DFT results

crystal, space group, lab value, method, result
NiZrSiH, P-6m2, -, PBEsol, energy of formation -0.80 eV per atom
Hg3K2Sb, P-6m2, -, r2SCAN, density 6.76 g/cm³; energy above competing phases 57 meV/atom; cohesive energy 1.27 eV/atom; states at Fermi level 0.35 per eV per atom
Zn3Ni2, P4/m, -, PBEsol, resistivity at 300 K 7.7 μΩ cm
Mg3TaON3, Cm, -, r2SCAN+rVV10, density 6.43 g/cm³; energy above competing phases 49 meV/atom; cohesive energy 5.62 eV/atom
SrCuTeF, P4/nmm, -, r2SCAN+rVV10, computed Kane energy of the transition across the least direct gap 0.00 eV
rubidium chloride, Pm-3m, "RbCl (NaCl structure, Fm-3m): cohesive energy = 3.17 eV per atom; RbCl (cubic, Fm-3m): density = 2.8 g/cm³ (given as specific gravity)", r2SCAN+rVV10, density 3.42 g/cm³; energy above competing phases -357 meV/atom; cohesive energy 3.35 eV/atom
Ag2TeO3, Cm, -, r2SCAN, net moment 0.00 μB per atom
SrGaI5, I-4, -, DD-r2SCANH with spin-orbit coupling, computed band gap 3.99 eV